{"formula": "B2PSb", "sg": "I-42d", "case": "on the lattice of B2PAs", "xc": "HSE06", "mean distance to the nearest neighbour [Å]": 1.950, "mean distance from the Sb site to its 4 nearest neighbours [Å]": 2.158}